First-principles data

crystal & space group & system & method & remark & total magnetic moment per atom [μ_B/atom] \\
\hline
FeInRh$_{2}$ & P4/mmm, tetragonal & - & r2SCAN & - & 1.18 \\
CrGa$_{2}$S$_{4}$ & P-3m1, trigonal & under biaxial strain of -1.5% in the (0001) plane & rVV10 & - & 0.32 \\
Ba$_{2}$O$_{6}$RuSr & R-3, rhombohedral & - & r2SCAN & not the ground state & 0.20 \\
Fe$_{6}$GeZn & P4/mmm, tetragonal & - & BEEF-vdW & - & 1.76 \\
Co$_{2}$MnPd & P4mm, tetragonal & - & r2SCAN+rVV10 & - & 1.97 \\
MgNiPt$_{2}$ & Cmmm, orthorhombic & [010]–[100] shear strain: +2.25% & HSE06 & - & 0.43 \\
DyIrSi$_{3}$ & I4mm, tetragonal & - & PBEsol+U+SOC & - & 0.98 \\
Mn$_{5}$SSe$_{3}$Te & R3m, rhombohedral & - & PBEsol & not the ground state & 2.39 \\
BaCu$_{3}$O$_{4}$ & Cmmm, orthorhombic & +4.5% [001] uniaxial strain & HSE06 & doubtful & 0.12 \\
AuF$_{6}$Ru & R-3, rhombohedral & - & vdW-DF-C09 & not the ground state & 0.37 \\
YCoSi & P4/nmm & - & revTPSS & - & 0.03 \\
CoFe$_{2}$Pd$_{3}$ & P2/m, monoclinic & - & LDA & - & 1.43 \\